Computed values

When Ba8Sb4H2O (space group I4/mmm, no. 139) is calculated with r²SCAN+rVV10, the calculated density is 5.25 g/cc, the formation energy with respect to competing phases is 5 meV per atom and the cohesive energy is 3.87 eV/atom.
When HfTiOs2P2 (space group P-62m) is calculated with r2SCAN, the calculated density is 12.83 g/cc, the formation energy with respect to competing phases is 22 meV per atom, the cohesive energy is 6.60 eV/atom and the density of states at the Fermi level is 0.66 per eV per atom.
When trirutile Fe2TeO6 is calculated with r²SCAN+U, the calculated density is 5.72 g/cc and the formation energy with respect to competing phases is -97 meV per atom.
We ran r2SCAN on Hf2OsIrP2 (space group P-62m, no. 189) (spin polarisation off) and found that its calculated density is 14.68 g/cc, its cohesive energy is 6.83 eV/atom and its density of states at the Fermi level is 0.286 per eV per atom.
When MnPdTe (space group F-43m, no. 216) is calculated with r2SCAN, the calculated density is 7.61 g/cc, the formation energy with respect to competing phases is 50 meV per atom, the cohesive energy is 3.66 eV/atom and the density of states at the Fermi level is 0.02 per eV per atom.
We ran r²SCAN+U on Cr3WO6 (space group R-3) and found that its calculated density is 7.08 g/cc and its formation energy with respect to competing phases is 65 meV per atom.
We ran r2SCAN on AlOF (space group I4/mmm) and found that its calculated density is 3.42 g/cc, its formation energy with respect to competing phases is 32 meV per atom and its cohesive energy is 5.96 eV/atom.
When MnNiZn (space group P4mm, no. 99) is calculated with r2SCAN, the calculated density is 7.79 g/cc, the formation energy with respect to competing phases is 19 meV per atom, the cohesive energy is 3.33 eV/atom and the density of states at the Fermi level is 0.26 per eV per atom.